{"formula": "Sr3InAlSi2", "sg": "Imm2", "case": "(010) slab, slab thickness = 9.5 Å", "xc": "HSE12", "DOS within ~0.2 eV of EF [states/eV per atom]": 0.311}
{"formula": "CoGa2", "sg": "I4/mmm", "case": "(100) slab, slab thickness = 4.0 Å", "xc": "hybrid DFT (HSE06)", "remark": "doubtful", "DOS within ~0.2 eV of EF [states/eV per atom]": 0.482}
{"formula": "Ru2CoCu", "sg": "P-6m2", "case": "(11-20) surface, 5.2 Å film", "xc": "DFT (LDA)", "DOS within ~0.2 eV of EF [states/eV per atom]": 1.592, "degree of spin polarisation around EF [%]": -3.98, "largest on-site spin moment [μB]": 1.539}
{"formula": "SrZn2InGa", "sg": "Imm2", "case": "(100) slab, slab thickness = 8.7 Å", "xc": "r2SCAN+D4", "remark": "doubtful: the cell isn't fully relaxed", "DOS within ~0.2 eV of EF [states/eV per atom]": 0.404}